Computed values

According to r²SCAN, a freestanding sheet of GaI$_{4}$Y [C2/m] (3 monolayers) has a calculated band gap of 1.5 eV.
According to HSE06, a sheet of Mn2Ga2Se5 [P-3m1] (1 layer) (remark: not the ground state; doubtful) has a calculated band gap of 0.6 eV.
At the HSE06 level, the (10-10) surface of PdPtGe [P63mc] (3.5 Å film) shows a calculated band gap of 0.0 eV.
According to PBEsol, CoMo$_{2}$Ni$_{2}$Si$_{4}$(11$\bar{2}$0) surface [P$\bar{3}$m1] (d$_{slab}$ = 3.8 Å) has a calculated band gap of 0.0 eV.